Computed values

Within HSE, tungsten substituting for hafnium in HfZrO4 in Pc (polar orthorhombic phase, Hf and Zr in alternate (001) planes, charge -2, spin 1, about C1 symmetry, nucleus: Zr with 7 O at 2.06 to 2.33 Å and 1 W at 2.87 Å, 2.87 Å from the atom with the most spin) (remark: hardly checked against measurements for such a metal; this charge is never the stable one; the isotropic part is numerically unsure by about 3 MHz; the isotropic part lacks core polarization) is found to have an a_iso(⁹¹Zr) of 0.42 MHz. Chlorine substituting for oxygen next to magnesium substituting for zirconium in monoclinic ZrO2 (charge -2, spin 1/2, on the O site with 3 Zr at a mean 2.09 Å, about C1 symmetry, nucleus: Zr with 7 O at 2.07 to 2.27 Å, 3.18 Å from the atom with the most spin) was studied in DD-PBE0 on HSE06 geometries (remark: hardly checked against measurements for such a metal; much of the isotropic part may be the PAW potential's error; the isotropic part is numerically unsure by about 3 MHz; the orbital term is left out, and may be large; the isotropic part lacks core polarization), where its a_iso(⁹¹Zr) equals 35.1 MHz.